DFT results

K2SnBr4(001) slab (C2/m, #12), thickness t = 15.7 Å by DFT (LDA) → ionisation energy 5.63 eV
Ta3Sn (Pm-3n, #223), cadmium-for-tin substitution (Cd_{Sn}), 1-in-8 replacement by optB88-vdW (remark: doubtful: it includes the strain energy of another functional's geometry) → substitution energy E_sub 1.01 eV
La3Al4Ge2 (C2/m, #12), zinc-for-germanium substitution (Zn_{Ge}), 1-in-6 replacement by DFT-HSE06 → N(E) within ~0.4 eV of E_F 0.358 states/eV per atom
Ba2SrLu4O9 (R32, #155) by DFT-HSE06 → calculated density 7.792 g cm⁻³, mean nearest-neighbour (NN) spacing 2.266 Å, a-axis lattice constant 5.974 Å, lattice parameter c 24.95 Å, mean interatomic distance between barium and its 3 nearest neighbouring atoms 2.718 Å, mean interatomic distance between strontium and its 3 nearest neighbouring atoms 2.476 Å
Sr2In7Ge (P-4m2, #115), neutral missing indium atom (v_{In}) (site 3 of 5), 30-atom simulation cell, with respect to the elemental phases by DFT-PBEsol → defect formation energy -0.07 eV
NbFeCoGa (F-43m, #216) by DFT-PBEsol → net spin moment 0.25 μ_B/atom
Ru3Ir (P-6m2), (11-20) surface, 4.0 Å film by DFT-HSE06 → work function φ 4.50 eV
Sr2Au3Zn4Al (C222) by DFT-r2SCAN → lattice parameter c 11.27 Å